At the r2SCAN-L level, orthorhombic Co5Pd3 (Amm2) shows a density of states within about 0.4 eV of the Fermi level of 0.878 states/eV per atom, a spin polarisation near the Fermi level of -69.73 % and a largest spin moment on one atom of 1.915 μB.

At the GGA-PBEsol level, the (1 0 0) surface plane of monoclinic CsAgBiCl6 (C2) (3.6-Å-thick slab) (remark: doubtful: the cells may differ in a second way, such as a distortion that only some of them made, so their differences needn't come from the stated change) shows a work function of 5.88 eV.